Calculated properties

Within HSE06+D3(BJ)//r2SCAN+rVV10, Cu4 adsorbed on CH3-terminated α-cristobalite SiO2(101) (4.9 Si-CH3/nm²) (most stable cluster geometry obtained, surface reaction not included) (remark: the same calculation in r2SCAN+rVV10 missed its lab check) is found to have a binding energy per atom relative to isolated adatoms (positive = bound) of 1.41 eV, an Eb/n relative to isolated gas-phase atoms (positive = bound) of 1.65 eV and a fragmentation energy, N → 2 + 2 atoms, both fragments adsorbed of 1.15 eV.

Within HSE06, interstitial H in amorphous In-Zn oxide (In:Zn = 1:1) (162-atom sample no. 1, Fermi level at the conduction band minimum, against ½H2) (remark: a learned potential made the glass; not checked against measurements) is found to have a formation energy at the most stable site in charge state +1 of -1.23 eV and a ΔEf(q = -1) at the lowest-energy site, with q = -1 limited to the hydride of 0.94 eV.

Within r²SCAN, a Ga atom (bonded to 5 O; 3.88 Å from the defect) at interstitial H (charge -1; as H on metal; nearest metals Ga at 1.7 Å, In at 2.0 Å, Ga at 3.1 Å, Ga at 3.2 Å and Ga at 3.2 Å) in In-Ga-O in the amorphous phase (In:Ga at. ratio 1:5) (remark: such values missed their lab check; a learned potential made the glass; usually not the lowest form at this charge; includes a lasting rearrangement of the glass) is found to have a ⁷¹Ga quadrupole coupling constant (C_Q) of 20.7 MHz and a quadrupole asymmetry parameter η of 0.84.

Within PBEsol, the solute element Sn at the (100)-oriented free surface of copper (Cu) (space group Fm-3m) ((9 -1 1) vicinal slab, no reconstruction, steps ∥ [011], terraces 11.4 Å across, 1 step-bound Sn adatom/7.6 Å of step) (remark: converged only to about 0.04 eV) is found to have a work function change relative to the clean surface of -0.05 eV.